Calculated properties

According to ωB97X-D3(BJ), the gas-phase abstraction Rh(EtCp)(chd) + Br → Rh(cyclo[CH2CHCHCHCHCH])(EtCp) + HBr (chd: 1,3-cyclohexadiene) has a Hirshfeld charge q(Rh) in the first product of 0.30 e, a Br–H internuclear separation for the new bond in the second-listed product of 1.42 angstrom, a Mayer bond order between the newly bonded Br and H atoms in the second product of 0.99 and a q(Br) (Hirshfeld, second product) of -0.10 e.
At the ωB97X-D3(BJ) level, the gas-phase abstraction Rh(EtCp)(chd) + CH3 → Rh(cyclo[CH2CHCHCHCHCH])(EtCp) + CH4 (chd: 1,3-cyclohexadiene) shows a Hirshfeld charge q(Rh) in the first product of 0.30 e, a C–H internuclear separation for the new bond in the second-listed product of 1.10 angstrom, a Mayer bond order between the newly bonded C and H atoms in the second product of 1.00 and a q(C) (Hirshfeld, second product) of -0.17 e.